DFT results

We ran r2SCAN+rVV10 on a free-standing TiO$_{2}$(101) thin film (rutile, P42/mnm, 6 cation layers) (2 adsorbed HCl per face in a 2×1 cell (50 Å²)) (remark: not checked against measurements) and found that its surface stress f along the 9.17 Å cell axis (f > 0 for tension) is -1.28 N/m, its diagonal component of the surface stress tensor perpendicular to the 9.17 Å lattice vector (tension taken as positive) is -0.02 N/m and its absolute off-diagonal component of the surface stress tensor, with one axis along the 9.17 Å cell edge is 0.10 N/m.